Simulation summary

HSE06 run on Bi2LaBaS6 in P2_1/c, no. 14 finished: computed band gap E_g = 1.33 eV
HSE06 run on Cr3O8 in Pnnm, no. 58 finished: computed band gap E_g = 1.54 eV
GW (G₀W₀@r²SCAN) run on rhombohedral AlPrO3 (remark: 4f levels left out) finished: computed band gap E_g = 6.34 eV
HSE06 run on Ga2LiNaCl8 in I-4m2, no. 119 finished: computed band gap E_g = 5.68 eV
r²SCAN run on V3P in I-4 finished: computed band gap E_g = 0.00 eV
HSE06 run on Ag2CuN4O12 in P-1, no. 2 finished: computed band gap E_g = 3.35 eV
HSE06 run on Na2InNpS4 in P2/m finished: computed band gap E_g = 0.95 eV
HSE06 run on GdHBr2 in P6_3/mmc, no. 194 finished: computed band gap E_g = 4.60 eV